monoclinic O2Zr [P21/c], Os_Zr, total spin moment of 1 μB in the +3 charge state and 2 μB in the +2 charge state by DFT-r2SCAN (remark: such values missed their lab check) => emission linewidth at 0 K for electron capture by the +3 charge state 0.49 eV
alpha-ThSi2-type LaSi2 by DFT-r2SCAN (remark: not checked against measurements) => Sharvin conductance per unit area through the (001) plane 0.498 ×10¹⁵ S/m², Sharvin conductance per unit area through the (100) plane 0.532 ×10¹⁵ S/m², Sharvin conductance per unit area through the (110) plane 0.538 ×10¹⁵ S/m², Sharvin conductance per unit area through the (101) plane 0.522 ×10¹⁵ S/m², Sharvin conductance per unit area through the (111) plane 0.537 ×10¹⁵ S/m², ballistic conductance per area, mean over all planes 0.523 ×10¹⁵ S/m²
reaction Al(CH3)2(Cp)* → Al(CH3)2* + (Cp)* on Al/Ir-terminated IrAl(110) by optB88-vdW//rev-vdW-DF2 (remark: the same calculation in rev-vdW-DF2 missed its lab check) => intrinsic activation energy of the surface step, from the adsorbed reactant 0.49 eV, transition-state energy relative to the gas-phase reactant -2.26 eV
reaction Mo(CO)6* + O* → Mo(CO)5* + CO2* on the Mo(110) surface by harmonic transition-state theory on RPBE//rev-vdW-DF2 (remark: a lower path, on which other bonds change too, may exist) => log₁₀(k_1/s⁻¹), forward step, per site with θ = 1 for each adsorbed reactant, T = 200 °C -2.5, log₁₀(k_1/s⁻¹), forward step, per site with θ = 1 for each adsorbed reactant, T = 300 °C 0.3, log₁₀(k_1/s⁻¹), forward step, per site with θ = 1 for each adsorbed reactant, T = 400 °C 2.3, log10 of the reverse rate constant in s⁻¹ at 300 °C, per site at unit coverages 7.4
alpha-Al2O3 [R-3c], Gd on Al's site, neutral, averaged over directions by r²SCAN + T-matrix and Boltzmann transport (remark: this method missed its lab check; may not be converged in the phonon mesh) => critical defect concentration for a 10% drop in κ_L at 300 K 1.2e+19 per cm³, critical defect concentration for a 50% drop in κ_L at 300 K 2.1e+20 per cm³
gaseous TiCl3(OtBu), name: (tert-butoxo)trichlorotitanium by r²SCAN-D4//ωB97X-D3(BJ) (remark: not checked against measurements) => vertical ionization energy 10.12 eV, vertical electron affinity (VEA) 1.02 eV, electron affinity (adiabatic) 1.74 eV, anion VDE 2.21 eV
gaseous HfEtCl, name: chloro(ethyl)hafnium by PBE0-D3(BJ)//ωB97X-D3(BJ) (remark: not checked against measurements) => anion VDE 0.91 eV
β-Si3N4 [P63/m], vacancy on N's site, 6h N site, charge +1, no free-carrier scattering, 1e20 defects/cm³ by HSE06 (partly with r²SCAN force constants) + T-matrix and Boltzmann transport (remark: the same calculation in r2SCAN missed its lab check on dopants that give free carriers; the defect's scattering is probably a little low; this method makes the pure crystal's conductivity far too high; a lower structure may have been missed; this charge state may not be the stable one) => mode-averaged phonon-defect scattering rate at ν = 2 THz 2.4 ns⁻¹, mode-averaged phonon-defect scattering rate at ν = 3 THz 150 ns⁻¹, mode-averaged phonon-defect scattering rate at ν = 4 THz 47 ns⁻¹, mode-averaged phonon-defect scattering rate at ν = 6 THz 92 ns⁻¹, mode-averaged phonon-defect scattering rate at ν = 8 THz 97 ns⁻¹, mode-averaged phonon-defect scattering rate at ν = 12 THz 110 ns⁻¹
oxygen interstitial in low-density a-InGaZnO4 with a density of 4.75 g cm⁻³, at a site where it rests at charge 0 as a peroxide ion, with O bonded to Ga at 1.86 Å, and O bonded to Zn at 1.97 Å, In at 2.14 Å by DD-PBE0 (remark: a learned potential made the glass; not checked against measurements, and a related check on crystals missed; a single hole may be bound too weakly; one site in one model) => (0/-1) charge transition level below the CBM 1.16 eV, (-1/-2) charge transition level below the CBM 1.93 eV, (0/-1) charge transition level above the VBM 2.94 eV, (-1/-2) charge transition level above the VBM 2.17 eV
Pd adatom on the Pd-terminated (11-20) surface of Fe2P-type Pd2Si, unreconstructed, termination with the lowest surface energy by RPBE + transition-state theory with r²SCAN vibrations (remark: the same calculation in r2SCAN missed its lab check on pure metals' adatoms; the vibrations may not be converged with the k-points; a lower path may exist; this ideal face wouldn't be stable in equilibrium; the crystal distorts easily, so it may depend on the cell; may be far off, as the crystal is nearly unstable; an unusually small prefactor, for which the harmonic approximation is untested) => base-10 logarithm of the defect diffusion coefficient (cm²/s) across [001] at 300 °C -12.6
amorphous HfO2 surface with an OH density of 6.7 nm⁻², reaction [C2H3O2]* + Ru(EtCp)2 → EtCp* + [C2H3O2]Ru(EtCp)* (Ru(EtCp)2 = bis(ethylcyclopentadienyl)ruthenium) at a full inhibitor layer of acetic acid (bound by AcOH + OH* → C2H3O2* + H2O; 6.7 per nm²), less one molecule per cell,, supercell area 1.19 nm², p_gas = 10 Pa by transition-state theory on r²SCAN+rVV10 (remark: not checked against measurements; from a constrained structure, not a true saddle; one patch of a glass that a learned potential made; the final products' energy is unknown; with estimated vibrations) => lg(r_net / s⁻¹) per site, competing pathways excluded, T = 150 °C -49.1, lg(r_net / s⁻¹) per site, competing pathways excluded, T = 250 °C -40.1, lg(r_net / s⁻¹) per site, competing pathways excluded, T = 350 °C -33.9
Si-O cleavage by HF2⁻(aq) in a borosilicate glass model (cluster: Si(OH)3-OB(OH)3⁻), extra explicit waters: 3, etchant: 1 M, mechanism: associative by r²SCAN-D4/SMD//B3LYP-D4 (remark: this method missed its lab check; the change with temperature is unreliable; continuum solvation is poor at so high a charge) => per-bond log10 TST rate (rate in s⁻¹) for 1 M etchant at T = 80 °C 4.4
Si-I, N_Si-O_i associate, charge 0, spin 1/2, about C1 symmetry, nucleus: Si with 4 Si at 2.35 to 2.36 Å, 5.81 Å from the atom with the most spin by DFT-HSE06 (remark: the isotropic part lacks core polarization) => smallest-magnitude principal value of the ²⁹Si hyperfine tensor -15.4 MHz, intermediate-magnitude principal value of the ²⁹Si hyperfine tensor -15.9 MHz, ²⁹Si HF tensor principal value A_ii (largest in magnitude) -21.8 MHz
ion-pair dissociation of gaseous Bi(SH) into Bi⁺ and SH⁻ by electron impact by ωB97M-V//ωB97X-D3(BJ) (remark: not checked against measurements; an atom's spin-orbit lowering may be too small) => thermochemical threshold E_th(0 K) 7.25 eV
single-silanol-terminated (101) surface of α-cristobalite SiO2 with a hydroxyl density of 4.9 nm⁻², etch step (*O)3Si(SH) + H2O(g) → (*O)2Si(OH)(SH) + *OH (H2O breaking the Si-O back bond), 1.63 nm² supercell by transition-state theory on HSE06-D3(BJ)//r²SCAN+rVV10 with a CCSD(T) cluster correction (remark: r2SCAN+rVV10 missed its lab check on barriers) => log10 of the reaction rate per free site in s⁻¹ from the gas phase at 1 Torr and 25 °C -22.6, log10 of the reaction rate per free site in s⁻¹ from the gas phase at 1 Torr and 250 °C -12.2, log10 of the reaction rate per free site in s⁻¹ from the gas phase at 1 Torr and 600 °C -6.6, common logarithm of the rate coefficient in s⁻¹ for crossing the barrier from the adsorbed state at 25 °C -20.7, common logarithm of the rate coefficient in s⁻¹ for crossing the barrier from the adsorbed state at 250 °C -7.0, common logarithm of the rate coefficient in s⁻¹ for crossing the barrier from the adsorbed state at 600 °C 0.3
InMe3 adsorbed on Ge(100)-(2×1), with one OH and one H on each dimer, and every OH on the same side of the row, coverage 0.78 per nm², reacted: split into InC2H6 (on O) and CH3 (on Ge), 1 In-C bond opened by r²SCAN+rVV10 (remark: not checked against measurements; other products may be lower) => ΔE_ads, reactive, from the gas phase (exothermic < 0) -1.62 eV
Si4O5N2 in non-crystalline form, reaction Si-O + NH3 → Si-NH2 + H-O of one molecule with one Si-O bond, at one 1.67 Å bond picked for a low transition state and for a low product, with the attacked Si bonded to 3 O and 1 N, and the leaving O to 2 Si at an angle of 91° to the bond, before the molecule comes by r²SCAN+rVV10 (remark: a learned potential made the glass) => q_Bader(attacked Si) 3.21 e, partial charge (Bader) on the leaving O -1.62 e
Se(SiMe3)2 adsorbed on bare Cu(111), associative (non-dissociative) adsorption at 0.67 nm⁻² by r²SCAN+rVV10 (remark: at best metastable, as a reacted form is lower in r2SCAN+rVV10) => shortest Se-Cu bond length between adsorbate and surface 2.56 Å, largest change in Se-Si bond length on adsorption 0.059 Å, largest change in Si-C bond length on adsorption -0.010 Å
the gas-phase dissociation HfCl3(NEtMe) → HfCl2(NEtMe) + Cl by B2GP-PLYP-D3(BJ)//ωB97X-D3(BJ) (remark: not checked against measurements) => bond dissociation energy D_0 5.38 eV
reaction Ir(CH2CHCHCH2)* + O* → Ir(CH2CHCCH2)* + OH* on the Ir(111) surface by harmonic transition-state theory on rev-vdW-DF2 (remark: this method missed its lab check on barriers) => log₁₀(k_1/s⁻¹), forward step, per site with θ = 1 for each adsorbed reactant, T = 200 °C -3.5, log₁₀(k_1/s⁻¹), forward step, per site with θ = 1 for each adsorbed reactant, T = 300 °C -0.7, log₁₀(k_1/s⁻¹), forward step, per site with θ = 1 for each adsorbed reactant, T = 400 °C 1.3, log10 of the reverse rate constant in s⁻¹ at 300 °C, per site at unit coverages 3.3
amorphous In-Ga-Zn-O (In:Ga:Zn = 1:1:4), O atom (of a hydroxyl; neighbours Zn at 2.04 Å (which has 5 O), Zn at 2.05 Å (4 O), In at 2.14 Å (5 O); H at 0.991 Å; 0.99 Å from the defect) at interstitial H (charge +1; as a hydroxyl; nearest metals In at 2.5 Å, Zn at 2.5 Å, Zn at 2.5 Å, Zn at 2.7 Å and In at 2.8 Å) by LAK on r²SCAN geometries (remark: such values missed their lab check; a learned potential made the glass; includes a lasting rearrangement of the glass; the sign means little, as η is near 1) => C_Q (e²qQ/h) of ¹⁷O -4.63 MHz, η_Q 0.92
CH3CH(C)CH3 adsorbed on Al-terminated γ-TiAl(110) by rev-vdW-DF2 => net adsorbate charge (Bader partitioning of the electron density) -1.84 e, work function change upon adsorption at one adsorbate per 1.37 nm² -0.28 eV, highest harmonic wavenumber of the adsorbate 3000 cm^-1
ionizing collision of an electron with a free BH2I molecule producing BH2 + I⁺ + 2e by ωB97M-V//ωB97X-D3(BJ) (remark: not checked against measurements) => thermochemical threshold E_th(0 K) 13.99 eV
amorphous In-Ga-Zn-O (In:Ga:Zn = 1:3:2), O atom (neighbours Ga at 1.80 Å (which has 4 O), In at 2.05 Å (5 O), Zn at 2.18 Å (5 O); 2.7 Å from the defect) at interstitial H (charge -1; as H on metal; nearest metals Zn at 1.6 Å, Ga at 1.8 Å, Zn at 2.8 Å, Zn at 2.9 Å and Ga at 2.9 Å) by HSE06 ΔSCF on r²SCAN geometries (remark: not checked against measurements; a learned potential made the glass; usually not the lowest form at this charge; without the cell's charged background, about 0.2 eV higher per unit of positive charge) => O 1s core-level shift (CLS) from the mean O binding energy in the pristine film -0.73 eV